DFT results

HISS gives Te on O's site in monoclinic HfO2 (P21/c) (on the O site with 3 Hf neighbours at a mean 2.08 Å, net spin 1 μB at charge +3 and 0 μB at charge +2, in a metastable form at charge +3) (remark: it has rearranged away from the named sites; one charge is never the lowest (negative U)) a configuration-coordinate difference ΔQ between the q = +3 and q = +2 equilibrium geometries of 2.47 amu^½ Å and a maximum ionic displacement between the +3 and +2 charge states of 0.26 Å.
DFT (r2SCAN) gives B on Si's site next to interstitial H in β-Si3N4 (P63/m) (net spin 1 μB at charge -1 and 0 μB at charge -2, in a metastable form at charge -1) (remark: it has rearranged away from the named sites; one charge is never the lowest (negative U); the pair isn't bound at some charges) a configuration-coordinate difference ΔQ between the q = -1 and q = -2 equilibrium geometries of 0.97 amu^½ Å and a maximum ionic displacement between the -1 and -2 charge states of 0.10 Å.